Pt2Ni3Ge2Si3 [P3m1] by PET-OMat-S (machine-learned potential) -> ΔH_f -0.12 eV atom⁻¹